Hf2Ru6C (Fm-3m, No. 225), neutral Ru antisite on the Hf site, 36-atom supercell, elemental reference states by r²SCAN => defect formation energy 2.03 eV
In6AlP7 (Cm), neutral P vacancy (site 4 of 4), 28-atom cell by r²SCAN => net spin moment of the cell 0.926 μB, largest spin moment on one atom 0.079 μB
Ti3Zn2O (P4132), (001) surface, 6.7 Å film by WC => density of states within about 0.2 eV of the Fermi level 0.907 states/eV per atom
LaRuPdSi2 (I-4m2, No. 119), (100)-oriented surface, 12.3 Å thin film by HSE (remark: doubtful: it includes the strain energy of another functional's geometry) => surface energy 1.69 J/m2
Li2BaMg2Si2 (R-3m, No. 166), (10-10)-oriented surface, 6.5 Å thin film by rMS-RPBEl (remark: doubtful: it includes the strain energy of another functional's geometry) => surface energy 0.90 J/m2
Sc2SnO2 (I4/mmm) by GGA-PBEsol => reflectance at 589 nm 24.46 %, refractive index at 589 nm 2.105, extinction coefficient at 589 nm 1.227, refractive index at 193 nm 1.257, extinction coefficient at 193 nm 1.223
GaAl2P3 (P63mc, No. 186), neutral vacant P site (next to 4 Al), supercell of 36 atoms by GGA-PBEsol (remark: doubtful: the moment doesn't fit the electron count, so bands are partly filled on this k-mesh) => net spin moment of the cell 0.867 μB, largest spin moment on one atom 0.051 μB
orthorhombic Ba2SiO4 (Pnma), Bi substituting for Si, 1 in 4 by HSE => lattice constant a 7.511 Å, lattice constant b 6.054 Å, lattice constant c 10.45 Å, mean distance from the doped site to its 4 nearest neighbours 2.075 Å, change in volume per atom 5.835 %
ScTiSi (P4/nmm, No. 129) by vdW-DF-cx => energy of formation -0.74 eV/atom
Ti6N (P-31m, No. 162) by PET-OMat-S (machine-learned potential) => volume 15.5 Å³/atom
Rb2TiCl4Br2 (I4/mmm, No. 139) by GGA-PBEsol => shear modulus (Hill average) 6.86 GPa, Young's modulus (Hill average) 17.49 GPa, elastic constant C11 23.69 GPa, elastic constant C12 6.12 GPa, elastic constant C13 9.60 GPa
ScCu2InO4 (C2/m, No. 12), Ni atom occupying a Cu lattice site (site 2 of 3), 1 in every 8 substituted by HISS => calculated widest gap near the Fermi level 2.901 eV, calculated gap between filled and empty levels 2.901 eV, net spin moment of the cell 1 μB, largest spin moment on one atom 0.982 μB
Rb4BeP2, (11-20) slab, film thickness ~9 Å, plane indexed on the ordered lattice, Mg replacing the outermost Be atoms by GGA-PBEsol => ionization energy 2.78 eV
In2Ga4N5As (P3, No. 143) by r²SCAN => lattice constant a 5.958 Å, lattice constant c 5.530 Å
MoIr3Al2 (P4/mmm, No. 123), (110)-oriented surface, 6.1 Å thin film by HSE => work function 4.85 eV
Ga3AlPAs3 (P3m1, No. 156), (11-20)-oriented surface, 7.9 Å thin film by GGA-PBEsol => ionization energy 5.37 eV